Simulation summary

One CO molecule in organosilicate glass (SiCOH) with two methyl groups to three Si (modelled as Si27C18O45H54) (at one cell's bottleneck, centred 1.91 Å from the nearest atom of the undisturbed glass, closest contact C to H 2.48 Å, at the transition state) was studied in r²SCAN+rVV10 (remark: the glass is a bond-switching model; the top is approximate, as no saddle converged), where its Bader charge of the molecule equals -0.01 e, its bond length in the molecule equals 1.137 Å, its largest displacement of an atom of the glass equals 1.35 Å and its strain energy of the glass equals 0.14 eV.
One HCl molecule in densified amorphous SiO2 (at one cell's bottleneck, in a ring of 7 Si and 7 O atoms, centred 1.89 Å from the nearest atom of the undisturbed glass, closest contact H to O 1.53 Å, at the transition state) was studied in r²SCAN+rVV10 (remark: the glass is a bond-switching model; for the intact gas, which may also react with the glass), where its Bader charge of the molecule equals -0.04 e, its bond length in the molecule equals 1.308 Å, its largest displacement of an atom of the glass equals 0.74 Å and its strain energy of the glass equals 1.43 eV.
Within r²SCAN+rVV10, one CH4 molecule in a-SiCN:H (39 at.% H, Si36N22C28H54) (lowest-energy interstitial site of one cell, centre 2.17 Å from the nearest pristine host atom, shortest nonbonded contact H···H 2.11 Å, static configuration) (remark: the glass is a bond-switching model) is found to have a Bader charge of the molecule of -0.01 e, a longest bond length in the molecule of 1.093 Å, a largest displacement of an atom of the glass of 0.63 Å and a strain energy of the glass of 0.06 eV.